Calculated properties

## Zr₂CS MAX phase
r²SCAN results
γ (most stable face and termination): 1.70 J/m2
work function ϕ of the energetically favoured termination of the easiest-to-form crystal face: 5.11 eV